Computed values

NbRuIrCu (No. 47), biaxially strained by +1.2% in the (001) plane
functional: DFT-r2SCAN
lattice parameter a: 3.661 Å
cell length b: 3.969 Å
cell parameter along the c axis: 3.953 Å
ρ_calc: 13.00 g/cm^3
mean nearest-neighbour distance: 2.694 Å
distance from niobium to the closest atom in its first coordination shell: 2.694 Å